According to r2SCAN, AuPtPdB (R3m) has a states at Fermi level with spin-orbit coupling of 0.25 per eV per atom.